{"compound": "θ-Al2O3", "system": "H_i center, charge +1, Cs symmetry, atom: the defect's H, with 1 O as neighbours", "method": "r²SCAN", "largest principal self-force constant with all other atoms frozen [eV/Å²]": 45.2, "middle eigenvalue of the on-site force-constant matrix with all other atoms held fixed [eV/Å²]": 3.91, "on-site IFC (softest axis, other atoms fixed) [eV/Å²]": 1.15, "E_ZP(H) − E_ZP(D) in the harmonic approximation [meV]": 89}
{"compound": "ZrO2 (amorphous)", "system": "reaction Zr-O + CH3OH → Zr-OCH3 + H-O of one molecule with one Zr-O bond, local geometry of one bond selected for a low transition state: length 2.02 Å, Zr–O–Zr angles involving it 130° and 132°, 6 O nearest neighbours at the attacked Zr, 3 Zr at the leaving O", "method": "transition-state theory on r2SCAN+rVV10", "remark": "not checked against measurements; a learned potential made the glass; other bonds change too; the attacked bond doesn't fully break; no tunnelling or back reaction", "log10 of the attempt frequency in s⁻¹ at 25 °C, including the zero-point energy factor": 14.5, "log10 of the attempt frequency in s⁻¹ at 400 °C, including the zero-point energy factor": 13.6, "log10 of the attempt frequency in s⁻¹ at 900 °C, including the zero-point energy factor": 13.4}
{"compound": "CdCl2 on HfSe2, parallel, at the midpoint between AbC AbC and AbC BcA stacking", "system": "site order bottom to top, uppercase = anion, coherently strained layers", "method": "optB86b-vdW", "remark": "not checked against measurements", "electrostatic potential offset between vacuum plateaus (top minus bottom) [mV]": 49.4}
{"compound": "gaseous Fe(CO)4(PMe3)", "system": "name: tetracarbonyl(trimethylphosphine)iron", "method": "ωB97M-V without VV10//ωB97X-D3(BJ)", "remark": "not checked against measurements", "mean static electronic polarisability [Å^3]": 22.2}
{"compound": "amorphous In-Ga-Zn oxide (In:Ga:Zn = 1:2:1)", "system": "O atom (neighbours Ga at 1.80 Å (which has 4 O), Ga at 1.83 Å (4 O), Zn at 1.94 Å (4 O)), defect-free, quenched sample 5, 1 eV broadening, energy scale calibrated to ZnO's measured peak", "method": "r2SCAN with half a core hole", "remark": "such values missed their lab check; a learned potential made the glass", "O K-edge absorption onset at a cross section of 0.25 Mb [eV]": 532.69, "absorption-weighted mean photon energy ⟨E⟩ at the O K edge from 528 to 548 eV [eV]": 539.48, "location of the 1st of 3 maxima in the O K-edge absorption cross-section [eV]": 536.4, "energy of the 2nd of 3 maxima in the oxygen K-edge X-ray absorption spectrum [eV]": 538.3, "energy of the 3rd of 3 peaks in the O K-edge XAS spectrum [eV]": 541.2}
{"compound": "α-cristobalite SiO2(101) surface with 4.9 single silanol groups per nm²", "system": "band of the antisymmetric C-H stretch of CH3 bonded to C (the higher in wavenumber of 2 such; one mode per cell) at the reacting site after the step O-MoCl4* + BEt3 → O-MoEtCl3* + BEt2Cl (earlier: MoCl5 binds at O-H and loses Cl as HCl), 1.6 nm² surface cell", "method": "GGA-PBEsol", "remark": "not checked against measurements; the product may have lower forms", "IR intensity per cell with the field normal to the surface [km/mol]": 0.3}
{"compound": "fluorinated monoclinic HfO2(001), with 7.6 bridging F per nm²", "system": "surface Hf atom (bonded to 4 O and 2 F, and to O of the adsorbate; 1.1 Å below the adsorbate-free surface's top heavy atom; one of 2 alike) beside intact adsorbed Mo(CO)6, coverage 0.95 per nm²", "method": "PBEsol ΔSCF on r2SCAN+rVV10 geometries", "remark": "its lab check passed, but had no case like this; one of several forms of this termination; the surface is metastable, as it has a lower form; its calibration, in a metal, may not carry over; less sure for a transition metal in a compound", "binding energy E_b of the hafnium 4f7/2 level with respect to the vacuum level of the surface without adsorbates (calibrated to one measured line) [eV]": 22.29}
{"compound": "(111) surface of CaF2", "system": "reaction CaH2* → Ca vacancy + CaH2(g) at a top Ca atom (originally bonded to 7 F), 1.52 nm² supercell", "method": "HSE06-D3(BJ)//r2SCAN+rVV10", "remark": "not checked against measurements", "ΔE_des of the etch product [eV]": 6.11}
{"compound": "aluminum-doped Hf0.5Zr0.5O2 in the polar Pca2_1 phase, Al on 6.25% of cation sites with compensating V_O on 1.56% of O sites", "system": "ε = +1% (biaxial), (001) film, Hf15Zr15Al2O63 SQS supercell, uniform P reversal along the tetragonal-mediated path", "method": "LDA", "remark": "not checked against measurements; the tetragonal structure is distorted", "polarization switching barrier [meV per formula unit]": 46.3, "relative energy of the reversed state (initial state = 0, dopants not redistributed) [meV per formula unit]": 35.1, "c-axis spontaneous polarization, half the polarization change on switching [μC/cm²]": 44.2}
{"compound": "p(2×2)-O on Ru(0001) at a quarter monolayer in hcp hollows", "system": "gain peak (mostly the umbrella of CH3 bonded to Pt; the lower in wavenumber of 2 such) in the infrared difference spectrum (after less before, reacting groups only, field normal to the surface, 20 cm-1 line width) of the step Pt(MeCp)Me3 → C9H15Pt* + H* (Pt(MeCp)Me3 dissociates at a C-H bond of the ring's methyl), 1.0 nm² surface cell", "method": "r2SCAN+rVV10", "remark": "not checked against measurements; the product may have lower forms", "increase in infrared intensity per cell (equivalent single line of the same height) [km/mol]": 3.8}
{"compound": "zinc-blende InP", "space_group": "F-43m", "system": "C_P-C_P associate, charge +2, atom: In with 1 C at 2.32 Å, 2 P at 2.62 Å and 1 In at 3.05 Å, 1.9 Å from the defect", "method": "r2SCAN ΔSCF", "remark": "such values missed their lab check, which had only other elements; one k-point can split like atoms by about 0.3 eV", "In 3d core-level binding energy shift from the defect-free crystal [eV]": 0.56, "initial-state contribution to the In 3d core-level shift relative to the perfect crystal [eV]": 0.64, "screening contribution to the In 3d binding-energy shift with respect to the pristine crystal [eV]": -0.08}
{"compound": "CdS", "space_group": "F-43m", "system": "mode I cleavage on (111), stepped cleavage, 8.31 × 8.31 Å surface cell, γ = 60°", "method": "r²SCAN", "remark": "not checked against measurements; may depend on the slab's thickness", "relaxed work of separation W_sep for the lowest-energy structure found with r2SCAN (both surfaces combined) [J/m2]": 1.213}
{"compound": "4H-SiC", "space_group": "P63mc", "system": "P on Si's site next to interstitial F, 4H polytype, charge +1, spin 1/2, on the quasi-cubic site of Si, about C1 symmetry, nucleus: F with 1 Si at 1.64 Å, part of the defect, 2.02 Å from the atom with the most spin", "method": "PBEsol on HSE06 geometries", "remark": "this charge is never the stable one; in a test radical the isotropic part was over 25% off the all-electron value", "isotropic part of the fluorine-19 hyperfine coupling [MHz]": 645, "¹⁹F axial hyperfine parameter (A∥ − a_iso)/2 [MHz]": 154}
{"compound": "SiH3CH3 adsorbed on Si-terminated C54-TiSi2(111) precovered with 10.3 CH3 per nm²", "system": "1.36 nm² cell", "method": "r2SCAN+rVV10//rev-vdW-DF2", "remark": "the same calculation in rev-vdW-DF2 missed its lab check on clean surfaces; the surface itself rearranges; the layer rearranges into a lower form than its reference; the layer has a lower arrangement that the search missed; may include a further rebuilding of the surface; it binds differently on the clean surface", "change in E_ads with respect to the pristine surface (positive = less strongly bound) [eV]": 0.20}
{"compound": "aqueous-phase oxidation of GeH(SiH3)(OH)-SiH3 (a cluster representing SiGe) at the Ge-Si bond by the ClO⁻ ion", "system": "3 extra explicit H2O, [etchant] = 1 M, multistep oxidation pathway", "method": "ωB97M-V/C-PCM//B3LYP-D4", "remark": "this method missed its lab check", "ΔG(separated reactants → reactant complex) at 25 °C [kJ mol⁻¹]": 21.5, "Gibbs free energy of the first transition state (Si-O bond formation) relative to the separated reactants at 25 °C [kJ mol⁻¹]": 33.6, "Gibbs free energy of the intermediate (bond intact) relative to the separated reactants at 25 °C [kJ mol⁻¹]": 23.8, "Gibbs energy of the second transition state relative to the separated reactants (Ge-O forms, Ge-Si breaks and O-Cl breaks, 25 °C) [kJ/mol]": 36.9, "G(product complex) − G(separated reactants) at 25 °C [kJ mol⁻¹]": -415.4}
{"compound": "reaction ZrI4* + Al* → ZrI3* + AlI* on Al-terminated D023-ZrAl3(110)", "method": "RPBE//rev-vdW-DF2", "remark": "the saddle is only one stage's, and another may be higher; DFT didn't follow the whole path", "E_TS − E_IS, with the reactants adsorbed separately as the initial state [eV]": 0.62}